## orthorhombic NbReB (#69), under uniaxial strain of +3% in the [001] direction
DFT-r2SCAN results
density of states within about 0.2 eV of the Fermi energy: 0.647 states/eV per atom

## trigonal RuCo2Ni (#156)
DFT-PBE results
density of states within about 0.2 eV of the Fermi energy: 1.160 states/eV per atom
average Fermi velocity: 2.833 10⁵ m/s
spin polarisation of the electronic states near the Fermi level: -28.39 %
maximum local spin moment: 1.698 μB

## trigonal ordered W0.5Mo0.5N (#164)
DFT-PBEsol results
density of states within about 0.2 eV of the Fermi energy: 0.447 states/eV per atom
average Fermi velocity: 7.321 10⁵ m/s

## monoclinic Mn3FeSb4 (#10)
DFT-PBEsol results
density of states within about 0.2 eV of the Fermi energy: 0.880 states/eV per atom
spin polarisation of the electronic states near the Fermi level: -31.60 %
maximum local spin moment: 3.143 μB